Computed values

formula  space group  method  result
VNbO5  #62  r2SCAN  OH adsorption free energy 2.32 eV; oxygen evolution overpotential η 1.10 V; free energy change from *OH to *O 2.33 eV; absolute deviation of ΔG_O − ΔG_OH from 1.6 eV 0.73 eV
V9O17  P-1  r2SCAN+U  OH adsorption free energy 0.29 eV; oxygen evolution overpotential η 1.04 V; free energy change from *OH to *O 0.58 eV; absolute deviation of ΔG_O − ΔG_OH from 1.6 eV 1.02 eV
MnP4O11  #14  r2SCAN+U  OH adsorption free energy 0.89 eV; oxygen evolution overpotential η 0.92 V; free energy change from *OH to *O 2.15 eV; absolute deviation of ΔG_O − ΔG_OH from 1.6 eV 0.55 eV
La2NiIrO6  P21/c  r2SCAN+U  OH adsorption free energy -0.66 eV; oxygen evolution overpotential η 1.07 V; free energy change from *OH to *O 1.67 eV; absolute deviation of ΔG_O − ΔG_OH from 1.6 eV 0.07 eV
tetragonal FeBiO3  -  r2SCAN+U  OH adsorption free energy 0.95 eV
V4SrO9  #85  r2SCAN+U  OH adsorption free energy -0.43 eV; oxygen evolution overpotential η 1.50 V; free energy change from *OH to *O 0.55 eV; absolute deviation of ΔG_O − ΔG_OH from 1.6 eV 1.05 eV
FeO  C2/c  r2SCAN+U  OH adsorption free energy 0.59 eV
WNiSr2O6  #14  r2SCAN+U  OH adsorption free energy 0.45 eV; oxygen evolution overpotential η 1.26 V; free energy change from *OH to *O 2.49 eV; absolute deviation of ΔG_O − ΔG_OH from 1.6 eV 0.89 eV